| Crystal | Symmetry | System | Method | Remark | Calculated bandgap [eV] | expt. |
|---|---|---|---|---|---|---|
| MgPbAsP | I2₁2₁2₁, No. 24 | - | WC | doubtful: the gap is so narrow that the bands may be crossed or inverted | 0.11 | - |
| CdHOBr | P6₃mc, No. 186 | ε_biax = +3% in the (0001) plane | AM05 | - | 1.62 | - |
| Zr2MoRh | P4/mmm | on the lattice of Zr2MoAg | HISS | - | 0.00 | - |
| YAgOS | R3̄m, No. 166 | - | evGW0@r²SCAN | - | 2.10 | - |
| Nb₂CrMn | Fm3̄m, No. 225 | -2% axial strain in the [001] direction | HSE | - | 0.00 | - |
| Mg₃Rh₄Al | P4/mmm, No. 123 | - | r²SCAN | - | 0.00 | - |
| KLi₂P | R3m, No. 160 | - | HSE | - | 1.04 | - |
| 1T-HfS₂ | P3̄m1, No. 164 | +2% axial strain in the [11̄00] direction | DSH | - | 1.92 | HfS2 (P-3m1): band gap 1.96 eV (n-type) |